Ge1 Te4 Zn2 (101) (space group #121); HSE06, as a correction to r2SCAN+rVV10; HSE06 ionization potential 5.47 eV; electron affinity χ of the lowest-energy surface calculated with HSE06 4.41 eV
C1 K16 S16 Se8 Si7 (space group #8); r2SCAN+rVV10; net magnetization 0.00 Bohr magnetons per atom
Cd1 K2 O4 Sn1 (space group #13); r2SCAN+rVV10; theoretical band-gap energy 2.34 eV
ZrTi3 (space group P63/mmc); DFT (PBEsol); formation energy from the elements 0.04 eV atom⁻¹
Cr1 O32 S8 Te7 (space group #1); r2SCAN meta-GGA; bulk modulus B 30 GPa
YZrN2 (space group R-3m), dilute Ca solute; r2SCAN meta-GGA; calcium heat of solution -1.88 eV; enthalpy of dissolution per Ca atom at saturation -0.11 eV; change in supercell volume due to one Ca atom -0.2 Å3
Nd4Mg3Co2 (space group P2/m), compare: elements; DFT (PBEsol) (remark: 4f levels left out); PBEsol equilibrium volume 24.44 Å³/atom; E_f (PBEsol) -0.092 eV atom⁻¹
Hf1 N1 Ti3 (010) (space group #31); r2SCAN meta-GGA; specific surface energy 2.04 J/m²
C2 Si1 V3 (space group #194), boron interstitial (B_i); r2SCAN meta-GGA; B–host binding energy for a single guest atom -1.23 eV; ΔV_rel(B_i) 2.8 Å3; change in total magnetic moment of the cell on adding one B atom 2.32 μB
As4 Hg3 Sb2 (110) (space group #15); r2SCAN+rVV10; specific surface energy 0.53 J/m²
Ge1 O8 Sn3 (space group #71), nickel substituting for germanium (Ni_Ge); the study of a defect (r2SCAN, against HSE06's band edges); defect formation energy for a midgap Fermi level, minimized over the allowed atomic chemical potentials 1.90 eV; defect formation energy at mid-gap on the lowest-energy site under the most favorable growth conditions 1.90 eV
As2 Cu5 O10 (space group #2); r2SCAN+U; mass per unit volume 5.30 g cm⁻³; energy relative to the most stable decomposition products 8 meV atom⁻¹